DFT results

formula	space group	theory	result
Sr₃Th₃NpN₈	#166	DFT (r2SCAN)	energy separation to the next valence band of the same spin 0.21 eV
BaAuGe	#194	DFT (r2SCAN)	wavelength of the dip in R(λ) 410 nm; R at the reflectance dip 16 %
NaGdF₄ (sodium gadolinium tetrafluoride)	#141	DFT (r2SCAN)	energy above the hull (EAH) 25 meV/atom; cohesive energy 5.37 eV per atom; D_calc 5.23 g/cm3
beta2-Na₂ThF₆	-	DFT (r2SCAN)	Pugh ratio (K/G) 1.98; longitudinal sound velocity vL 4.17 km s⁻¹; transverse acoustic velocity 2.29 km s⁻¹; average sound velocity 2.56 km s⁻¹; θ_Debye 323 K; lower limit of lattice thermal conductivity 0.88 W/(m·K)